Calculated properties

1. inverse Heusler Fe2CoAl, (1 1 0)-oriented surface, 9.9 Å slab: GGA-PBEsol surface formation energy 2.59 J/m²
2. InAl4AsSb4 (No. 160), (11-20)-oriented surface, 4.3 Å slab: r2SCAN+D3(BJ)-ATM surface formation energy 0.56 J/m²
3. Ti2Ru3Ga (No. 123), (1 0 1)-oriented surface, 11.5 Å slab: r2SCAN meta-GGA surface formation energy 2.89 J/m²
4. AuAgSn2 (No. 11), (0 0 1)-oriented surface, 7.0 Å slab: HSE06 hybrid DFT (remark: doubtful: it includes the strain energy of another functional's geometry) surface formation energy 0.41 J/m²
5. MnP-type FeAs (Pnma), (001) surface, 5.9 Å film: GGA-PBEsol (remark: not the ground state) surface formation energy 1.77 J/m²
6. rock-salt ThC (Fm-3m), (001) surface, 13.2 Å film: r2SCAN+SOC surface formation energy 0.94 J/m²
7. Ga3N2P (Cmc21), (010) surface, 8.8 Å film: GGA-PBEsol surface formation energy 1.18 J/m²
8. KHBr2 (I4/mcm), (100) surface, 14.5 Å film: DFT-LDA (remark: doubtful: it includes the strain energy of another functional's geometry) surface formation energy 0.23 J/m²